zinc blende AlN co-doped with 12.5% Be and 12.5% Zr on the cation sites, stress-free, one quasi-random Al36Be6Zr6N48 cell | r2SCAN+rVV10 | ECN of Al 4.0 | mean bond distance of Al to its bonded neighbours 1.895 Å | ECN of Zr 4.0 | mean bond distance of Zr to its bonded neighbours 2.048 Å | ECN of Be 3.8 | mean bond distance of Be to its bonded neighbours 1.831 Å
(Zn, Si) co-doped layered hexagonal AlN with 16.7% Zn and 16.7% Si on the cation sites, layers held flat, clamped to the wurtzite phase's (0001) plane at -2% biaxial strain, one quasi-random Al32Zn8Si8N48 cell | r2SCAN+rVV10 | ECN of Al 3.3 | mean bond distance of Al to its bonded neighbours 1.791 Å | ECN of Zn 3.1 | mean bond distance of Zn to its bonded neighbours 1.884 Å | ECN of Si 3.3 | mean bond distance of Si to its bonded neighbours 1.684 Å
layered hexagonal (held flat) AlN with Mg on 8.33% of the cation sites and Zr on 8.33% of the cation sites, clamped to the wurtzite phase's (0001) plane at +3% biaxial strain, one quasi-random Al40Mg4Zr4N48 cell | r2SCAN+rVV10 | ECN of Al 4.1 | mean bond distance of Al to its bonded neighbours 1.907 Å | ECN of Mg 4.6 | mean bond distance of Mg to its bonded neighbours 2.050 Å | ECN of Zr 4.6 | mean bond distance of Zr to its bonded neighbours 2.064 Å
(Zn, Hf) co-doped layered hexagonal AlN with 16.7% Zn and 16.7% Hf on the cation sites, layers held flat, clamped to the wurtzite phase's (0001) plane at 0% biaxial strain, one quasi-random Al32Zn8Hf8N48 cell | r2SCAN+rVV10 | ECN of Al 3.4 | mean bond distance of Al to its bonded neighbours 1.838 Å | ECN of Zn 3.3 | mean bond distance of Zn to its bonded neighbours 1.939 Å | ECN of Hf 4.2 | mean bond distance of Hf to its bonded neighbours 2.027 Å
rock salt AlN with P on 2.08% of the anion sites, stress-free, Al48PN47 cell | r2SCAN+rVV10 | ECN of Al 5.9 | mean bond distance of Al to its bonded neighbours 2.027 Å | ECN of N 5.9 | mean bond distance of N to its bonded neighbours 2.024 Å | ECN of P 6.0 | mean bond distance of P to its bonded neighbours 2.197 Å